Simulation summary

rev-vdW-DF2 predicts that a MoTaB(001) slab (Cmcm) (4.7 Å film) (remark: doubtful: it includes the strain energy of another functional's geometry) has a γ$_{surf}$ of 3.83 J/m^2.
DFT (r2SCAN) predicts that an Al$_{3}$Pd$_{2}$Nb(101) slab (P4/mmm) (5.6 Å film) has a γ$_{surf}$ of 1.84 J/m^2.
DFT (r2SCAN) gives an IrTi$_{2}$(100) slab (I4/mmm) (7.6 Å film) a γ$_{surf}$ of 2.87 J/m^2.
DFT (r2SCAN) gives a Bi$_{6}$AuPd$_{3}$Sb$_{2}$(0001) slab (R$\bar{3}$) (7.9 Å film) (remark: doubtful: the cells may differ in a second way, such as a distortion that only some of them made, so their differences needn't come from the stated change) a γ$_{surf}$ of 0.41 J/m^2.
hybrid DFT (HSE06) predicts that a Ru$_{4}$TiGe$_{3}$(100) slab (I4/mmm) (10.6 Å film) (remark: doubtful: it includes the strain energy of another functional's geometry) has a γ$_{surf}$ of 1.82 J/m^2.
MACE-MPA-0 (machine-learned potential) gives the (0001) surface of Pt4B (R-3m) (5.3 Å film) a γ$_{surf}$ of 1.20 J/m^2.
hybrid DFT (HSE06) predicts that the (001) surface of EuNiSi2 (Cmcm) (4.0 Å film) (remark: not the ground state; doubtful: it includes the strain energy of another functional's geometry) has a γ$_{surf}$ of 1.21 J/m^2.
DFT-PBEsol predicts that a NiAs-type palladium monotelluride(11$\bar{2}$0) slab (10.4 Å film) has a γ$_{surf}$ of 0.66 J/m^2.
r2SCAN+rVV10 gives a Ga$_{3}$FeLa$_{3}$Ge$_{2}$(10$\bar{1}$0) slab (P$\bar{6}$2m) (18.5 Å film) a γ$_{surf}$ of 1.04 J/m^2.
DFT (r2SCAN) gives an ordered CdSe$_{0.5}$Te$_{0.5}$(100) slab (Pmn2$_{1}$) (6.7 Å film) a γ$_{surf}$ of 0.32 J/m^2.
hybrid DFT (HSE06) gives a D019 PtCo$_{3}$(0001) slab (P6$_{3}$/mmc) (4.1 Å film) (remark: doubtful: it includes the strain energy of another functional's geometry) a γ$_{surf}$ of 1.52 J/m^2.
DFT (r2SCAN) gives a Mo$_{8}$WTa$_{3}$(001) slab (Immm) (9.5 Å film) a γ$_{surf}$ of 3.64 J/m^2.
SevenNet-0 (machine-learned potential) gives a CuLaO$_{3}$(001) slab (P2$_{1}$/c) (12.5 Å film) a γ$_{surf}$ of 0.69 J/m^2.
DFT (r2SCAN) gives the (10-11) surface of Ta3In2Se6 (R32) (10.1 Å film) (remark: doubtful: it includes the strain energy of another functional's geometry) a γ$_{surf}$ of 0.86 J/m^2.
DFT-PBEsol predicts that the (001) surface of Rh4InSn6 (I-42m) (9.7 Å film) has a γ$_{surf}$ of 1.04 J/m^2.
optPBE-vdW gives a Ta$_{3}$Ge$_{2}$(100) slab (P4/mbm) (6.8 Å film) (remark: doubtful: it includes the strain energy of another functional's geometry) a γ$_{surf}$ of 2.08 J/m^2.
DFT (r2SCAN) predicts that a SnRh$_{2}$Y(100) slab (I4/mmm) (11.1 Å film) has a γ$_{surf}$ of 1.22 J/m^2.
PET-OMat-S (machine-learned potential) predicts that a Fe$_{2}$YBSi(100) slab (I4mm) (5.6 Å film) has a γ$_{surf}$ of 1.98 J/m^2.
DFT (r2SCAN) predicts that a CuLaMg(10$\bar{1}$0) slab (P$\bar{6}$2m) (13.2 Å film) has a γ$_{surf}$ of 1.09 J/m^2.
DFT-PBEsol predicts that a MoYN$_{3}$(100) slab (Ama2) (5.6 Å film) has a γ$_{surf}$ of 1.42 J/m^2.
hybrid DFT (HSE06) predicts that an AlIrBaO$_{6}$(11$\bar{2}$0) slab (P312) (7.6 Å film) (remark: doubtful: it includes the strain energy of another functional's geometry) has a γ$_{surf}$ of 0.62 J/m^2.
HISS gives a CdSbP(100) slab (C2) (8.8 Å film) (remark: doubtful: it includes the strain energy of another functional's geometry) a γ$_{surf}$ of 0.56 J/m^2.
PET-OMAD-S (machine-learned potential) gives an ordered In$_{0.25}$Al$_{0.75}$As$_{0.25}$Sb$_{0.75}$(010) slab (Cm) (6.5 Å film) a γ$_{surf}$ of 0.56 J/m^2.
DFT (r2SCAN) gives a SnZrHf(100) slab (P4/nmm) (10.2 Å film) a γ$_{surf}$ of 1.85 J/m^2.
BEEF-vdW predicts that the (100) surface of LaRhNiAl2 (P4/nmm) (8.5 Å film) (remark: doubtful: it includes the strain energy of another functional's geometry) has a γ$_{surf}$ of 1.44 J/m^2.
PET-MAD-S 1.6 (machine-learned potential) gives the (100) surface of CaAg2Zn2 (I4/mmm) (8.2 Å film) a γ$_{surf}$ of 0.84 J/m^2.
DFT-PBEsol predicts that a Mo$_{3}$VNb(001) slab (Cmcm) (6.6 Å film) has a γ$_{surf}$ of 3.04 J/m^2.
DFT (r2SCAN) predicts that a Mo$_{3}$Ta$_{5}$(010) slab (C2/m) (6.4 Å film) has a γ$_{surf}$ of 3.40 J/m^2.
HSEsol predicts that the (100) face of caesium uranate (Cs$_{2}$UO$_{4}$) (I4/mmm) (10.9 Å film) (remark: doubtful: it includes the strain energy of another functional's geometry) has a γ$_{surf}$ of 0.51 J/m^2.
PET-OMat-S (machine-learned potential) gives the (10-10) surface of Ni3Sn (P63/mmc) (9.1 Å film) a γ$_{surf}$ of 1.32 J/m^2.
PET-OMAD-S (machine-learned potential) gives a Ti$_{3}$Sb(101) slab (I4/mcm) (7.0 Å film) a γ$_{surf}$ of 1.59 J/m^2.
DFT (r2SCAN) gives an AuPt$_{2}$Sr$_{6}$(11$\bar{2}$0) slab (P$\bar{3}$1m) (7.4 Å film) a γ$_{surf}$ of 0.62 J/m^2.